DFT results

At the PBEsol level, intermetallic TiPdCu2 (#59) shows a V/N of 13 Å³/atom.
At the HSE06+D3(BJ) level, CoAsO4 (C2/m) shows a V/N of 10 Å³/atom.
According to PBEsol, InNiVBr6 (indium nickel vanadium bromide) (#149) (remark: not the ground state) has a V/N of 27 Å³/atom.
At the PET-OMAD-S (machine-learned potential) level, intermetallic Ca6PtAg (#38) (uniaxially strained by +0.75% along [010]) shows a V/N of 31 Å³/atom.